Computed values

compound; space group; system; method; remark; result
orthorhombic AgPtLa2Mg4; Amm2; (010) face, 6.6 Å film; HISS; -; theoretical energy gap 0.00 eV
Heusler Co2MnSi; -; Co-site Sc (ScCo), 1 in 16; PBEsol+DMFT; -; "largest paramagnetic-state d-shell local moment at long times 3.285 μ_B; instantaneous d-shell moment (maximum over sites) 3.485 μ_B"
trigonal PdK2F6; P-3m1; neutral vacant K site (VK), 27-atom cell, from the pure elements; AM05; doubtful: it includes the strain energy of another functional's geometry; formation energy 6.25 eV
trigonal Mo2C; P-31m; -; r2SCAN; -; "unit cell dimension a 5.217 Å; c lattice constant 4.750 Å"